When AlCd2LiSiP4 [C2] is calculated with r²SCAN, the enthalpy of formation is -0.43 eV atom⁻¹. When Bi3Na3Se4S2 [P-3m1] is calculated with r²SCAN+rVV10, the theoretical density is 5.88 g/cm^3, the energy relative to competing phases is 5 meV per atom and the cohesive energy of the solid is 3.19 eV atom⁻¹. We ran r²SCAN on chalcopyrite zinc silicon arsenide and found that its magnetization M is 0.00 μB per atom. When AlCd2AgS4(230) [Pmn21] is calculated with r²SCAN+rVV10 (remark: perhaps lowered by a distortion), the surface energy σ is 0.57 J/m2. We ran r²SCAN on strontium metatantalate [Imma] and found that its enthalpy of formation is -3.14 eV atom⁻¹. When Ir3Cr(0001) [P63/mmc] is calculated with r²SCAN (remark: on the second side of (0001), with the saddle 0.05 eV below the gas), the dissociative adsorption barrier of gas-phase H2O (r2SCAN) is 0.00 eV. We ran r²SCAN+rVV10 on LiAgCdAl2S5 [C222] and found that its theoretical density is 3.46 g/cm^3, its energy relative to competing phases is 34 meV per atom and its cohesive energy of the solid is 3.97 eV atom⁻¹. We ran r²SCAN+rVV10 on BaY2O2 [I4/mmm] and found that its incompressibility is 36 GPa. We ran r²SCAN on PrMnB4 [I4/mmm] and found that its shear modulus G is 147 GPa and its tensile modulus is 340 GPa. When CuPt2Lu [P4/mmm] is calculated with r²SCAN, the enthalpy of formation is -0.93 eV atom⁻¹. When IrGe2(114) [I41/acd] is calculated with r²SCAN, the surface energy σ is 1.13 J/m2. When Ta12Na5N20(15-3) [C2/m] is calculated with r²SCAN, the work function Φ is 3.07 eV. When MoHfC2 [R-3m] is calculated with r²SCAN, the enthalpy of formation is -0.53 eV atom⁻¹. When W2Zr2C3(31-1) [C2/m] (sites: 2) is calculated with the study of adsorption in the RPA (on RPBE's orbitals and structures), the RPA energy of atop CO relative to its most stable non-atop site is 0.09 eV. We ran r²SCAN on a neutral Pt monovacancy in Pt17Ge9 [Cm] and found that its ΔM_tot per vacancy is 0.00 Bohr magnetons. We ran r²SCAN on PbCsSi2O4Cl [P-3m1] and found that its enthalpy of formation is -2.38 eV atom⁻¹.